According to PBEsol, randomly placed Nb atoms on Al sites in RuAl [Pm-3m] (11.8 per 100 lattice sites, or 24% of the Al sites) has a d_min(Nb–Nb) of 3.05 Å, a shortest Nb–Al distance of 2.89 Å, a shortest Nb–Ru distance of 2.55 Å, a d_min(Al–Al) of 2.92 Å, a shortest Al–Ru distance of 2.56 Å and a d_min(Ru–Ru) of 2.88 Å.